Computed values

With HSE06, we obtain for interstitial hydrogen near the interface between Si2N2O and Si(001) (interface 1, 5.6 Å deep in Si, 2 bonded Si neighbours when charged +1, 1 when charged -1) (remark: one site in one model; its depth differs with its charge; this method missed its lab check) an energy of the +1/-1 charge transition level above the valence-band maximum of silicon of 0.81 eV, a thermodynamic transition level (+1/-1), energy below the conduction band minimum of Si of 0.32 eV, a Fermi level above the amorphous Si2N2O VBM at which charge states +1 and -1 have equal formation energy of 2.29 eV and a thermodynamic transition level (+1/-1), energy below the conduction band minimum of amorphous Si2N2O of 2.71 eV.
Calculations on an O atom (in C5H7O2; bonded to C, and to 2 La of the surface) of reacted acetylacetone (enol) (split into C5H7O2 (on La) and H (on O)) on clean hexagonal La2O3(0001) (coverage 0.83 × 10¹⁴ cm⁻²) with r²SCAN+rVV10 (remark: other products may be lower) yield a length of the O–C bond of 1.27 Å, a shortest adsorbate–surface O–La distance of 2.58 Å, a longest O–La bond length to the surface of 3.09 Å and a Δz above the uppermost heavy atom of the adsorbate-free surface of 1.4 Å.